amorphous InGaZnO4, O atom (bonded to 3 In and 1 Zn; 2.39 Å from the defect) at interstitial H (charge -1; as H on metal; nearest metals Ga at 1.6 Å, In at 2.5 Å, In at 2.8 Å, In at 3.1 Å and Ga at 3.2 Å); LAK on r2SCAN geometries (remark: such values missed their lab check; a learned potential made the glass; usually not the lowest form at this charge); C_Q (e²qQ/h) of ¹⁷O: -2.48 MHz